| Formula | Symmetry | Case | Method | Remark | Result | measured |
|---|---|---|---|---|---|---|
| CuAgSbO3 | Pc | under 2.5 GPa pressure | HSE06 | - | maximum distance from Sb to its first-shell neighbors 2.059 Å; volume strain εV -2.723 % | - |
| Sc3InAl2N6 | Amm2 | uniaxially strained by -1.2% along [010] | HSE06 | - | lattice parameter a 4.438 Å; b 4.387 Å; cell parameter along the c axis 13.04 Å; density 5.072 g cm⁻³; average nearest-neighbor distance 2.088 Å; minimum first-shell distance around N 2.007 Å | - |
| Ga6Al2Se5S3 | P3m1 | under 2 GPa pressure | evGW0@r2SCAN | - | calculated smallest direct gap 2.812 eV | - |
| Al7Sb5As2 | R3m | - | MACE-MPA-0 (machine-learned potential) | - | volume 27.9 Å³ per atom | - |
| TaCoAl | P-62m | - | SevenNet-l3i5 (machine-learned potential) | without LO-TO splitting | ω_max(Γ) 385 cm-1 | - |
| ordered Cr2Al0.5Ga0.5 | Cmmm | - | PET-OMat-S (machine-learned potential) | without LO-TO splitting | ω_max(Γ) 360 cm-1 | - |
| alpha-strontium metasilicate | C2/c | uniaxially strained by +2.4% along [010] | r2SCAN | - | maximum distance from Sr to its first-shell neighbors 2.785 Å; average strain perpendicular to the loading direction -0.641 % | - |
| C7H6N4S | P-1 | under 1 GPa pressure | r2SCAN+D3(BJ) | without LO-TO splitting | ω_max(Γ) 3154 cm-1 | - |
| Ti5W3CN3 | Imm2 | - | PBEsol | - | volume 12.2 Å³ per atom | - |
| SrPbCl6 | R-3m | in the unit cell of SrPtCl6 | rVV10 | doubtful | reciprocal of the direction-averaged inverse hole effective mass 0.625 mₑ | - |
| BaSrRu2O6 | Imm2 | - | PBEsol | - | magnetization M 0.33 μB per atom | - |
| TiTaNiSi5 | P4/mmm | - | WC | - | N(E) within ~0.2 eV of EF 0.605 states/eV per atom | - |
| Ti2WCo3AlGe2 | Pm | - | BEEF-vdW | - | N(E) within ~0.2 eV of EF 0.748 states/eV per atom; electron spin polarization in an energy window around EF 0.21 %; maximum site-projected spin moment 0.369 Bohr magnetons | - |
| LiZnCdGaSe4 | I-4 | under biaxial strain of +2.25% in the (110) plane, other dimensions fixed | GLLB-SC | - | electron effective mass m* 0.17 mₑ | - |
| SrPt2Zn3 | Cmcm | - | OFR2 | doubtful: it includes the strain energy of another functional's geometry | energy per atom referenced to the P6/mmm structure -8.99 meV per atom | - |
| HoIn2O4Cl | P4/mmm | in the unit cell of HoBi2O4Cl | PBEsol | - | N(E) within ~0.2 eV of EF 0.855 states/eV per atom; electron spin polarization in an energy window around EF -96.69 %; maximum site-projected spin moment 3.895 Bohr magnetons | - |
| Rb2Ag2HfSe4 | C222 | - | PBE0 | - | calculated E_gap 3.11 eV | - |
| Ca2ScSbO6 | P4/mmm | - | PET-OMat-S (machine-learned potential) | without LO-TO splitting | ω_max(Γ) 779 cm-1 | - |
| Li2MgSi | F-43m | - | PBEsol | - | volume 15.9 Å³ per atom | - |
| Ge2OF2 | P42/nmc | - | PBEsol | - | volume 15.1 Å³ per atom | - |
| Hg3S2Se | P-4m2 | P-4m2 order with 22% unlike pairs | Stillinger-Weber (force field) | - | volume 26.1 Å³ per atom | - |
| Sr2Ni6Sn | C2/m | +1% uniaxial strain along [100], other dimensions held | HSE03 | - | N(E) within ~0.2 eV of EF 0.357 states/eV per atom; E_strained − E_unstrained 0.590 meV per atom; uniaxial stress (tension positive) 1.065 GPa | - |
| CoRhAs2 | Pmc21 | - | PET-OMat-S (machine-learned potential) | - | polycrystalline shear modulus in the Voigt-Reuss-Hill approximation 64.89 GPa; Young's modulus E in the Hill approximation 170.7 GPa; energy per atom referenced to the P21/m structure 0.86 meV per atom; Poisson's ratio (Hill) 0.315; longitudinal wave speed cL in a polycrystal 5.224 km/s; aggregate shear-wave velocity VS 2.715 km/s | - |
| bcc aluminum | - | under 5 GPa pressure | r2SCAN | - | lattice parameter a 3.128 Å; density 2.929 g cm⁻³; average nearest-neighbor distance 2.709 Å; minimum Al–neighbor distance d_min 2.709 Å | Al (cubic, Fm-3m) at ambient pressure: density 2.7 g/cm³ (293 K) |